Simulation summary

| formula | case | functional | remark | Ni 2p3/2 core-level shift with respect to the substrate line [eV] |
|---|---|---|---|---|
| pristine NiSi(010) in the Pnma setting with b as the smallest lattice parameter | surface Ni atom (bonded to 4 Si, and to C of the adsorbate; level with the adsorbate-free surface's top heavy atom) beside reacted CF2 (split into CF (on Ni and Si) and F (on Si)), areal coverage of 0.89 per square nanometer | PBEsol ΔSCF on r2SCAN+rVV10 geometries | its lab check passed, but had no case like this; the thin slab distorts; the surface is metastable, as it has a lower form; other products may be lower | -0.69 |